[r2SCAN+D3(BJ)] Ga3InS2Te2 in Pm, #6: GH = 16.63 GPa, E_VRH = 41.71 GPa, mixing energy relative to Ga2TeS and In2TeS in the R3m structure = 45.81 meV atom⁻¹, νH = 0.254
[MEAM (force field)] FeNi4 in C2/m, #12: GH = 80.02 GPa, E_VRH = 209.4 GPa, νH = 0.308, vL (polycrystal) = 5.785 km/s, transverse elastic wave velocity in the polycrystal = 3.045 km/s, Debye temperature ΘD from the average sound velocity = 453.3 K
[EAM (force field)] Fe2Co4PdPt5 in Cm: GH = 62.07 GPa, E_VRH = 169.5 GPa, maximum zone-centre vibrational frequency of the computational cell = 276.2 cm⁻¹, νH = 0.365, vL (polycrystal) = 4.389 km/s, transverse elastic wave velocity in the polycrystal = 2.021 km/s
[SevenNet-l3i5 (machine-learned potential)] CaO12Pb4Ru2Sr in P-1, #2: GH = 32.07 GPa, E_VRH = 85.15 GPa, maximum zone-centre vibrational frequency of the computational cell = 596.1 cm⁻¹, mixing energy relative to SrRuPb2O6 and CaRuPb2O6 in the P21/c structure = 5.368 meV atom⁻¹, νH = 0.328, vL (polycrystal) = 4.072 km/s